Compound & Space group & System & Theory & Remark & Result \\
\hline
gaseous InMe2(OSiH3) & - & - & PBE0-D3(BJ) & - & In-C distance (centre to ligand) 2.131 Å; In-O distance (centre to ligand) 2.017 Å; intrinsic atomic orbital charge on the central In 1.13 e; Bader charge on the central In 1.41 e \\
pristine Ru(0001) compared to a-SiO$_{2}$ with a surface OH density of 4.1 per nm² & - & initial uptake of (cyclopentadienyl)tris(dimethylamido)hafnium after the inhibitor butanal (100 Pa; a full layer wherever it stays), precursor supplied at 10 Pa & transition-state theory on r2SCAN+rVV10 (no better than guessing on published processes) & this method missed its lab check on sticking probabilities; first steps on ideal surfaces, not a film's selectivity; one patch of a glass that a learned potential made; the slab has a lower form; this approach missed its lab check on selectivity; uptake on Ru(0001) may be too high & log10 of the uptake rate on Ru(0001) over that on SiO2 (150 °C) -14.3; log10 of the uptake rate on Ru(0001) over that on SiO2 (250 °C) -13.6; log10 of the uptake rate on Ru(0001) over that on SiO2 (350 °C) -13.1 \\
asymmetrical [110] tilt boundary (0 0 1)∥(-7 7 2) (78.6° misorientation) in RuAl with the CsCl structure & - & - & PBEsol + Landauer transport & the same calculation in r2SCAN missed its lab check on pure metals' clean boundaries; a form of nearly equal energy has another resistance; may not be converged & specific resistance 1.44 fΩ m²; mean electron reflection probability (incident from the (0 0 1) grain) 64.3 %; mean electron reflection probability (incident from the (-7 7 2) grain) 66.8 %; Landauer conductance per area 0.4563 ×10¹⁵ S/m² \\
Bi$_{3}$Sr & Pm-3m, cubic & cell and coordinates from the r²SCAN meta-GGA & r2SCAN + SOC + Boltzmann transport with a constant mean free path & the same calculation in r2SCAN missed its lab check; without dispersion, so weakly bound layers or chains may lie too far apart & apparent carrier density from the size of the mean Hall coefficient at 295 K 2.10 ×10²² cm⁻³; Hall mobility at 295 K per nm of mean free path 1.83 cm²/(V s) \\
gas-phase dissociative electron attachment e⁻ + TiCl4(SMe2) → TiCl4⁻ + Me2S & - & - & ωB97M-V//ωB97X-D3(BJ) & not checked against measurements; far from the other functionals & thermochemical threshold energy at 0 K -2.61 eV \\
gas-phase dissociative ionization e⁻ + InBr3(py) → InBr2(py) + Br⁺ + 2 e⁻ & - & py: pyridine & PBE0-D3(BJ)//ωB97X-D3(BJ) & not checked against measurements & thermochemical threshold energy at 0 K 15.19 eV \\
AlF$_{3}$ in the amorphous phase & - & reaction Al* + 3 F* + 2 Hacac(g) → Al vacancy + AlF(acac)2(g) + 2 HF(g) at a top Al atom (originally bonded to 5 F), simulation cell with a 1.39 nm² cross-section parallel to the surface & r2SCAN+rVV10 & this method missed its lab check on which materials etch; one site of one small amorphous model & overall reaction energy per atom removed 3.28 eV \\
Ru adatom on a free-standing 1H-MoS$_{2}$ monolayer with a single top-side S vacancy, biaxially stretched by 4% & - & landing site for approach from below & r2SCAN+rVV10 & this method missed its lab check & height above the sheet's mid-plane -2.02 Å \\
an O vacancy in amorphous In-Ga-Zn oxide (In:Ga:Zn = 1:3:6) & - & 154-atom sample no. 7, Fermi level at the conduction band minimum, against ½O2 & HSE06 (relaxed in HSE06) & a learned potential made the glass; not checked against measurements & formation energy at the most stable site (charge +2) 2.89 eV; formation energy at the most stable site (charge 0) 2.38 eV \\
self-trapped-hole peroxide state (q = +2) in a-In-Ga-Zn-O with In:Ga:Zn = 1:4:1 & - & on atoms at most a few Å from an O site at the VB maximum, starting bond distances to Ga/Zn/Zn = 1.90/1.91/1.98 Å & HISS & a learned potential made the glass; not checked against measurements, and a related check on crystals missed; a single hole may be bound too weakly; one site in one model; includes a lasting rearrangement of the glass & effective correlation energy U -0.62 eV \\
single adsorbed Ru atom on Ru(0001) surface-alloyed with Ta to 25% of the top layer & - & - & r2SCAN+rVV10 & functionals disagree on its spin; the added element's arrangement is assumed & distance to the nearest Ru atom (at its lowest site) 2.41 Å; height above the clean surface's outermost atom (at its lowest site) 1.73 Å; Bader charge (at its lowest site) -0.08 e; magnitude of its Hirshfeld spin moment (at its lowest site) 1.47 μB \\
otherwise H-passivated Si(001)-2×1 surface with non-rebonded SB steps & - & reaction Ge2H6(g) → Ge2H5* + H* (dissociative adsorption) at two neighbouring atoms of a step's edge (bare Si and bare Si), cell cross-section 4.73 nm² parallel to the surface & r2SCAN+rVV10 & not checked against measurements & adsorption energy before reaction (negative if bound) -0.33 eV; reaction energy (from the separated reactants to the product) -2.61 eV \\
self-trapped holes (a peroxide at charge +2) in amorphous InGaZnO4 of low density (5.24 g/cm³) & - & on atoms within a few Å of an O site at the top of the valence band, originally bonded to Ga at 1.88 Å, Zn at 1.94 Å, In at 2.01 Å, Fermi level at the conduction band minimum, against the perfect film & r²SCAN & a learned potential made the glass; not checked against measurements, and a related check on crystals missed; one site in one model; the holes would rather be in the valence band & formation energy (charge +2) 3.28 eV \\
clean m-ZrO$_{2}$(-111) & - & C atom (bonded to 3 H and C; one of 2 alike) of intact adsorbed Ru(EtCp)2, adsorbate coverage of 0.75 per nm² & r2SCAN+rVV10 & - & bond length C-H 1.09 Å; bond length C-C 1.53 Å; height above the adsorbate-free surface's top heavy atom 2.7 Å \\
gas-phase reaction HfCp2Cl2 + SiH3NHSiH3 → Hf(N(SiH3)2)Cp2Cl + HCl & - & second reactant: a molecular model of an imide bridge; surface modeled: silicon nitride & PBE0-D3(BJ)//ωB97X-D3(BJ) & not checked against measurements & reaction enthalpy at 298 K 82.1 kJ/mol \\
gas-phase dissociative electron attachment e⁻ + GeEtCl2 → GeEtCl⁻ + Cl & - & - & CCSD(T)//ωB97X-D3(BJ) & not checked against measurements & thermochemical threshold energy at 0 K 1.56 eV \\
CH$_{3}$NHCH$_{2}$CH$_{2}$* → CH$_{3}$NHCH$_{2}$CH* + H* on Ni/Si-terminated NiSi(111) & - & - & r2SCAN+rVV10//rev-vdW-DF2 & the same calculation in rev-vdW-DF2 missed its lab check & activation barrier from the adsorbed reactant 1.60 eV \\
Ga–Sb bond cleavage in Ga(OH)$_{2}$(H$_{2}$O)-SbH$_{2}$ (a cluster model of GaSb) by HF in aqueous solution & - & 3 further explicit waters, etchant at 1 mol/L, a second alternative to the lowest path found, a path on which the metal first binds the new group & ωB97M-V/SMD//B3LYP-D4 & this method missed its lab check; the metal has fewer neighbors than in many solids, so may react far more easily than its film; the metal may hold too few waters; ωB97M-V's barriers on metals are below measured ones & Gibbs energy barrier at 25 °C (largest rise from the reactants or any minimum reached first) 126.9 kJ/mol \\
Br–Hf pair (neutral atoms, isolated) & - & zero of energy at infinitely separated atoms, lowest electronic state obtained & scalar-relativistic ωB97M-V & not checked against measurements & interaction energy (0.8 Å apart) 514.9 eV; interaction energy (0.9 Å apart) 319.4 eV; interaction energy (1 Å apart) 203.0 eV \\
polar orthorhombic (Pca21) ZrO$_{2}$ with Ce on 25% of the cation sites & - & zero stress, one Zr$_{24}$Ce$_{8}$O$_{64}$ special quasirandom structure (SQS) & r²SCAN & the polar phase is strongly distorted & mean static permittivity (at fixed strain) 35.1; static permittivity along the long axis a (at fixed strain) 25.7; static permittivity along b (at fixed strain) 33.1; static permittivity along the polar axis c (at fixed strain) 46.4 \\
Nb & Im-3m & free-standing 0.66 nm thick (100) film, 4 atomic layers, 300 K, current along [001] & PBEsol on rescaled r2SCAN geometries & not checked against measurements; functionals differ widely on its moments & ballistic conductance per width (Fermi level shifted by -0.2 eV) 9.56 G₀/nm; ballistic conductance per width (Fermi level shifted by -0.1 eV) 10.7 G₀/nm; ballistic conductance per width (Fermi level shifted by +0.1 eV) 11.1 G₀/nm; ballistic conductance per width (Fermi level shifted by +0.2 eV) 11.2 G₀/nm \\
hydroxylated wurtzite ZnO(0001), with 5.6 bridging OH per nm² & - & surface O atom (bonded to H and 3 Zn; level with the surface's top heavy atom; one of 6 alike) & PBEsol ΔSCF on r2SCAN+rVV10 geometries & the slab has an unscreened polarization field; the slab's own field lowers the top's lines by roughly 0.2 eV against the substrate's & core-level O 1s binding-energy shift (relative to the substrate's own line) 1.16 eV \\
gas-phase reaction MoO2Br2 + cyclo[NHSiH2NHSiH2] → MoO(cyclo[NSiH2NHSiH2])(OH)Br2 & - & second reactant: a molecular model of a silazane ring of two Si; surface modeled: silicon nitride & PW6B95-D3(BJ)//ωB97X-D3(BJ) & not checked against measurements; a structure keeps a stray imaginary mode & activation enthalpy at 298 K (from separated reactants, singlet path) 91.5 kJ/mol \\
cristobalite-like GeSe$_{2}$ & I-42d, tetragonal & point defect Mg$_{\mathrm{Ge}}$ & HSE06 & - & distance from the Mg atom to its nearest neighbour, Se (charge 0) 2.45 Å; displacement of the Mg atom from the lattice site (charge 0) 1.60 Å; distance from the Mg atom to its nearest neighbour, Se (charge -2) 2.53 Å; displacement of the Mg atom from the lattice site (charge -2) 0.02 Å \\